| Formula | Symmetry | System | Theory | Remark | Substitution energy [eV] |
|---|---|---|---|---|---|
| CuAl2-type iron digermanide | - | Sc incorporated on the Ge sublattice, substituted fraction x = 1/16 | PET-OMat-S (machine-learned potential) | - | -1.2 |
| Ti₄VN₄ | I4/m | Mo incorporated on the vanadium sublattice, substituted fraction x = 1/4 | PBEsol | - | 0.7 |
| Nb3Ir | Pm-3n | Fe substituting for Ir, 1 in 8 | r2SCAN | - | 2.3 |
| infinite-layer SrCuO₂ | - | Ga incorporated on the Cu sublattice, substituted fraction x = 1/8 | r²SCAN-L | doubtful: it includes the strain energy of another functional's geometry | -1.6 |